{"compound": "insertion reaction WBr5 + SiCl2 → W(SiBrCl2)Br4 in the gas phase", "method": "ωB97X-D3(BJ)", "W-Br distance (reacting bond in the first reactant) [Å]": 2.39, "W-Br Mayer bond order (reacting bond in the first reactant)": 1.20, "Hirshfeld charge on the W in the first reactant [e]": 0.39}